Calculated properties

HZO (space group Pc), La substituting for Hf next to Ti substituting for Hf (La<sub>Hf</sub>–Ti<sub>Hf</sub>), polar orthorhombic phase, Hf and Zr in alternate (001) planes, charge 0, spin 1/2, about C1 symmetry, nucleus: Ti with 7 O at 1.86 to 2.40 Å, part of the defect, 2.16 Å from the atom with the most spin by DFT-HSE06 (remark: transition-metal guests' couplings missed their lab check; a lower, rearranged state exists; much of the isotropic part may be the PAW potential's error; the orbital term is left out, and may be large) → principal titanium-47 hyperfine parameter closest to zero 2.96 MHz, principal titanium-47 hyperfine parameter of intermediate magnitude 3.38 MHz, ⁴⁷Ti principal hyperfine coupling constant (largest in magnitude) 3.90 MHz, core-polarization (CP) term of the ⁴⁷Ti contact hyperfine interaction -1.95 MHz
rutile TiO2 (space group P42/mnm), Mg on Ti's site next to a vacancy of O, charge +1, spin 1/2, about C1 symmetry, nucleus: Ti with 6 O at 1.86 to 2.04 Å, 4.51 Å from the atom with the most spin by DFT-HSE06 (remark: this charge is never the stable one) → principal titanium-47 hyperfine parameter closest to zero -0.19 MHz, principal titanium-47 hyperfine parameter of intermediate magnitude -0.20 MHz, ⁴⁷Ti principal hyperfine coupling constant (largest in magnitude) -0.52 MHz, core-polarization (CP) term of the ⁴⁷Ti contact hyperfine interaction 0.02 MHz